Computed values

| compound | symmetry | system | theory | remark | result |
|---|---|---|---|---|---|
| the gas-phase protolysis Sb(N(CH3)2)3 + CH3OH → Sb(N(CH3)2)2(CH3O) + HN(CH3)2 | - | - | ωB97X-D3(BJ) | - | reacting Sb-N bond length in reactant 1 2.01 Å; MBO of the reacting Sb–N bond in reactant 1 0.89; Hirshfeld partial charge on the Sb atom of the first reactant 0.45 e; H–O interatomic distance for the bond undergoing reaction in the second reactant 0.96 Å; H–O Mayer bond order in the second reactant (reacting bond) 0.98 |
| decomposition of surface-bound CH3OH to surface-bound CH2OH and H on Ir(111) with 9.7 coadsorbed O atoms per nm² | - | A = 1.03 nm² | harmonic transition-state theory on r2SCAN+rVV10//rev-vdW-DF2 | the same calculation in rev-vdW-DF2 missed its lab check on clean surfaces' barriers; the barrier may be too high, as the path starts above the reactants' lowest state; the layer rearranges into a higher form than its reference, and a lower one may exist; the search may have missed a lower arrangement of the layer | log10 γ (reaction probability per gas-phase collision with the surface, no blocking by the layer, 300 °C) -8.0 |
| HfO2 | Pca21 | Mg on Hf's site, charge -1, spin 1/2, about C1 symmetry, nucleus: O with 3 Hf at 2.05 to 2.15 Å, 2.76 Å from the atom with the most spin | HSE06 | this charge is never the stable one; the electron may be partly the host's own | ¹⁷O isotropic hyperfine coupling constant -5.41 MHz; ¹⁷O dipolar hyperfine coupling T (A∥ = a_iso + 2T) -4.32 MHz; CQ(¹⁷O) 2.40 MHz; η 0.65; net spin within the atom's Voronoi cell 0.022 electrons; integrated s spin density inside the atomic PAW sphere 0.001 electrons |
| cubic Zn4SeS3 | #215 | Ca atom occupying a Zn lattice site (CaZn), atomically ordered alloy | HSE06 | - | only stable charge state q 0.00 e |
| the transition state in the aqueous cleavage of the Ge-Si bond of GeH2F-SiH3 (a cluster model of SiGe) by HF | - | 3 further explicit waters, etchant at 1 mol/L, direct path with no adduct; at this point: Ge-F forms, Ge-Si breaks and 3 H transfers | B3LYP-D4/C-PCM | - | Ge(central)–Si(leaving) bond length 3.334 Å; magnitude of the imaginary wavenumber 139 1/cm; length of the partially formed Ge-F bond 1.793 Å; angle of the bond being formed to the leaving-group bond 87 deg |
| one Cl atom on defective freestanding ML 1H-WSe2 (single Se vacancy in the top plane) | - | - | r2SCAN+rVV10 | bonds of the sheet break open; the atom probably desorbs more easily than it passes | zero-point correction to the barrier to pass through the sheet from where it lands (from above) 0.00 eV |
| substrate-free Hf0.5Zr0.5O2 film 6 cation layers thick, cut parallel to the (001) plane of the monoclinic P21/c crystal | - | Hf and Zr in alternate planes, 2×1 cell, bare, doped with 2 Nd for Hf and 1 O vacancy per 53 Å² cell, dopants in the outermost cation layer at the face with the lower vacuum level before doping | r2SCAN+rVV10 | not checked against measurements; includes a lasting rearrangement of the host | average effective coordination number (ECN) of neodymium atoms 4.7; mean Nd bond distance 2.330 Å; average Bader charge of Nd 2.16 e; shortest interatomic distance d(Nd–Nd) 4.58 Å; shortest Nd–vacancy distance d(Nd–V_O) 2.32 Å; average change in the vectors between bonded atoms far from any dopant 0.02 Å |
| amorphous In-Ga-Zn-O (In:Ga:Zn = 5:1:3) | - | O atom (neighbours Zn at 2.02 Å (which has 5 O), In at 2.03 Å (5 O), In at 2.05 Å (6 O)), undefected host, quenched structure no. 5, broadening width 1 eV, energies corrected to reproduce the experimental peak in ZnO | r2SCAN with half a core hole | such values missed their lab check; a learned potential made the glass | O K-edge absorption onset at a cross section of 0.25 Mb 531.28 eV; center of mass of the O K-edge XAS spectrum between 528 and 548 eV 538.36 eV; E_peak (O K-edge XAS, peak 1 of 3) 533.2 eV; E_peak (O K-edge XAS, 2nd of 3 peaks) 536.5 eV; position of the 3rd of 3 oxygen K-edge X-ray absorption peaks 539.2 eV |